Computed values

When GeSi2Se6 [Fdd2] is calculated with r2SCAN+rVV10, the ρ is 3.97 g/cm³, the decomposition energy (negative if stable) is 9 meV atom⁻¹ and the cohesive energy is 3.75 eV atom⁻¹.
When Ti2MoN4 [Pnma] is calculated with r2SCAN meta-GGA, the ρ is 5.58 g/cm³, the cohesive energy is 6.21 eV atom⁻¹ and the DOS at the Fermi level is 0.04 per eV per atom.
When Sc2MoN4 [Pnma] is calculated with r2SCAN meta-GGA, the ρ is 4.43 g/cm³ and the cohesive energy is 6.08 eV atom⁻¹.
When IrMo3Te5 [P-1] is calculated with r2SCAN+rVV10, the ρ is 7.53 g/cm³, the decomposition energy (negative if stable) is 32 meV atom⁻¹, the cohesive energy is 4.52 eV atom⁻¹ and the DOS at the Fermi level is 0.26 per eV per atom.